Compound, Symmetry, Case, Theory, Remark, Result
low-quartz SiO2 (0001) surface capped with F at 9.7 atoms per nm², -, "etch step (*O)2SiF2 + HF(g) + H2O(g) → (*O)SiF3 + *OH + H2O(g) (HF breaking the Si-O back bond, with H2O as the proton's relay), 1.44 nm² cell", r2SCAN+rVV10, not checked against measurements; a better way to the gas may need less; a state may be no true minimum, desorption energy of the gaseous product 0.67 eV
NbP, I41md, "free-standing 1.09 nm thick (112) film, 10 atomic layers, unlike faces with the top one Nb-terminated, with 3.4 O atoms/nm² adsorbed in an ordered layer on the top face, 300 K, current along [11-1]", PBEsol + non-self-consistent spin-orbit coupling on rescaled r2SCAN geometries, not checked against measurements, ballistic conductance per width (Fermi level shifted by -0.2 eV) 1.74 G₀/nm; ballistic conductance per width (Fermi level shifted by -0.1 eV) 2.29 G₀/nm; ballistic conductance per width (Fermi level shifted by +0.1 eV) 2.07 G₀/nm; ballistic conductance per width (Fermi level shifted by +0.2 eV) 2.60 G₀/nm
the gas-phase ligand exchange WH3Cl3 + BH3 → WH4Cl2 + BH2Cl, -, -, PW6B95-D3(BJ)//ωB97X-D3(BJ), not checked against measurements, reaction enthalpy at 298 K 9.2 kJ/mol
monoclinic HfO2, #14, "Sc-Ti pair (Sc_Hf–Ti_Hf), charge 0, spin 1/2, about C1 symmetry, nucleus: O with 3 Hf at 2.03 to 2.16 Å, 2.85 Å from the atom with the most spin", DD-PBE0 on HSE06 geometries, "a lower, rearranged state exists", isotropic ¹⁷O hyperfine coupling a -5.31 MHz; axial ¹⁷O hyperfine coupling b (A∥ = a + 2b) -6.71 MHz; quadrupole coupling eQVzz/h of ¹⁷O -1.06 MHz; net spin on the atom (in its Voronoi cell) 0.037 electrons
Ta(NtBu)(NEt2)3 adsorbed on a free monolayer of h-BN, -, "coverage 0.74 per nm², intact", rev-vdW-DF2//r2SCAN+rVV10, not checked against measurements, adsorption energy (negative if bound) -0.93 eV
the aqueous cleavage of the Si-O bond of Si(OH)F2-OSiH3 (a cluster model of SiO2) by OH⁻, -, "no further explicit waters, etchant at 1 mol/L, associative path", B3LYP-D4/C-PCM, this method missed its lab check; with so few waters the barrier may be far off, Gibbs energy rise at 25 °C (between the two points that set ωB97M-V's barrier) 82.4 kJ/mol
reaction Hf(cyclo[CCHCHCHCH])Cp(NH)Cl* → HfCp(NH)Cl* + cyclo[CCHCHCHCH]* on Hf/N-terminated HfN(100), -, -, optB88-vdW//rev-vdW-DF2, the same calculation in rev-vdW-DF2 missed its lab check; DFT didn't follow the whole path, activation barrier from the adsorbed reactant 0.94 eV
bare (1-102) surface of α-Al2O3, -, "ordered monolayer of the alcohol C18H38O (R-OH → RO* + H*, R = octadecyl, H* on a surface anion), 2.74 molecules per nm², 2 per cell", r2SCAN+rVV10 on rev-vdW-DF2 geometries, not checked against measurements, "reaction energy per molecule (from the uncoated surface and the gas, negative if favourable) -3.29 eV"